Calculated properties

DFT (PBE) gives Mg2In4SbAs [Cc] (remark: doubtful: it includes the strain energy of another functional's geometry) a formation energy of -0.08 eV per atom.
DFT (PBEsol) gives orthorhombic ordered Ba<sub>0.5</sub>Sr<sub>0.5</sub>SiN<sub>2</sub> [#36] a formation energy of -1.30 eV per atom.
DFT (PBE) gives tetragonal YB<sub>2</sub>C<sub>2</sub> [#127] a formation energy of -0.51 eV per atom.
PBE+D3 gives rhombohedral ordered InAl<sub>0.5</sub>Ga<sub>0.5</sub>ZnO<sub>4</sub> [#160] (remark: doubtful: it includes the strain energy of another functional's geometry) a formation energy of -1.92 eV per atom.
DFT (PBE) gives In2GaAlSe6 [R3] (remark: doubtful: it includes the strain energy of another functional's geometry) a formation energy of -0.51 eV per atom.
LAK gives rhombohedral Hf<sub>3</sub>TiCN<sub>3</sub> [#160] (remark: doubtful: it includes the strain energy of another functional's geometry) a formation energy of -1.64 eV per atom.
PBE+D4 predicts that orthorhombic Al<sub>4</sub>BSb<sub>2</sub>As<sub>3</sub> [#44] (remark: doubtful: it includes the strain energy of another functional's geometry) has a formation energy of -0.07 eV per atom.
PBE+D3(BJ) gives monoclinic TiSnSe<sub>4</sub> [#10] a formation energy of -0.68 eV per atom.